Computed values

At the GGA-PBE level, a sheet of Sn₃PbO₄ (+1.6% uniaxial strain in its plane, at right angles to a shortest lattice vector) (remark: doubtful) shows an ionization energy of 5.34 eV.
At the HSE06@PBE level, a sheet of Ga₆TeS₂Se₃ (remark: doubtful) shows an ionization energy of 6.23 eV.
According to GGA-PBE, a sheet of CdI₂ has an ionization energy of 6.41 eV.
According to HSE, a sheet of HfSSe has an ionization energy of 6.24 eV.
According to HSE, a sheet of WMoS2Se2 (-0.8% biaxial strain in its plane) has an ionization energy of 5.83 eV.
At the GGA-PBE level, a sheet of BN shows an ionization energy of 5.82 eV.
According to LDA, a sheet of SnO has an ionization energy of 5.28 eV.
At the GGA-PBEsol level, a sheet of SnPtS₄ shows an ionization energy of 6.07 eV.
According to GGA-PBE, a sheet of GeP has an ionization energy of 5.60 eV.
At the rSCAN level, a sheet of Cd₂SbI (remark: doubtful) shows an ionization energy of 4.26 eV.
At the vdW-DF2 level, a sheet of PbS shows an ionization energy of 4.70 eV.
According to GGA-PBEsol, a sheet of ordered W₀.₅Mo₀.₅Te₂ (+1.6% biaxial strain in its plane) has an ionization energy of 4.90 eV.
At the HSE06@PBE level, a sheet of Mo2SeS3 (+1.2% uniaxial strain along a shortest lattice vector) (remark: doubtful) shows an ionization energy of 5.69 eV.
At the HSE level, a sheet of HfSnSeS₃ (-1.6% uniaxial strain in its plane, at right angles to a shortest lattice vector) shows an ionization energy of 6.96 eV.
At the LDA level, a sheet of W2S3Se (+1% uniaxial strain along a shortest lattice vector) (remark: doubtful) shows an ionization energy of 5.60 eV.
At the GGA-PBEsol level, a sheet of Sn2SO (+2% biaxial strain in its plane) (remark: doubtful) shows an ionization energy of 5.24 eV.
According to GGA-PBEsol, a sheet of ordered In₀.₅Ga₀.₅Te (remark: doubtful) has an ionization energy of 5.38 eV.
According to HSE06@PBE, a sheet of BiSbS₃ has an ionization energy of 6.29 eV.
At the r²SCAN level, a sheet of MnPO3 (remark: not the ground state) shows an ionization energy of 7.03 eV.
At the rev-vdW-DF2 level, a sheet of ordered Sn₀.₅Ge₀.₅O shows an ionization energy of 5.82 eV.
At the GGA-PBEsol level, a sheet of Bi₃SbS₆ (remark: doubtful) shows an ionization energy of 6.14 eV.
According to SCAN, a sheet of PtS₂ has an ionization energy of 6.65 eV.
According to r²SCAN, a sheet of TiSSe (on the lattice of ZrSSe) has an ionization energy of 6.27 eV.
According to MS2, a sheet of Bi₅SbSeTe₈ has an ionization energy of 5.30 eV.
At the LDA level, a sheet of ordered W₀.₅Mo₀.₅STe (+4.8% biaxial strain in its plane) shows an ionization energy of 5.33 eV.
At the GGA-PBEsol level, a sheet of Bi₂InSb₃Se₉ (remark: doubtful) shows an ionization energy of 5.43 eV.
According to LDA, a sheet of CdGeI₆ has an ionization energy of 5.95 eV.
At the GGA-PBEsol level, a sheet of WSe₂ shows an ionization energy of 5.15 eV.
According to GGA-PBE, a sheet of ZrPtSe₃Te (+2% biaxial strain in its plane) (remark: doubtful) has an ionization energy of 4.52 eV.
According to PBE+SOC, a sheet of AlNbAs₂Br₂ (remark: doubtful) has an ionization energy of 5.37 eV.
At the HSE06@PBE level, a sheet of As₂Se₃ (on the lattice of As2S3) shows an ionization energy of 5.33 eV.
At the HSE level, a sheet of CuTe₂Br shows an ionization energy of 5.88 eV.